DFT results

At the r2SCAN+rVV10 level, a-In0.61Ga0.26Sn0.13Ox (remark: a learned potential made the glass; this method failed its lab check; its conductivities tend to be low) shows a Allen-Feldman thermal conductivity (600 K) of 0.884 W/(m K).

According to HSE06, Nb-site Ru (RuNb) in a-Nb–O (28.6 at.% Nb and 71.4 at.% O) (site-averaged) (remark: this method missed its lab check; a learned potential made the glass) has a vertical level above valence band (charge +1 to 0) of 3.17 eV, a vertical level below conduction band (charge +1 to 0) of 1.14 eV, a vertical level above valence band (charge 0 to +1) of 0.69 eV, a vertical level below conduction band (charge 0 to +1) of 3.62 eV, a vertical level above valence band (charge 0 to -1) of 3.63 eV and a vertical level below conduction band (charge 0 to -1) of 0.69 eV.